Simulation summary

With r²SCAN, we obtain for rhombohedral MnAgCu2 [No. 166] (external pressure of 5 GPa) a relative volume variation of -3.677 %.
Calculations on wurtzite-stannite MgCu2SiSe4 (+0.5% [010] uniaxial strain) with CHGNet 0.3.0 (machine-learned potential) yield an energy relative to the unstrained structure of 0.031 meV per atom and an applied uniaxial stress (σ > 0 for tension) of 0.101 GPa.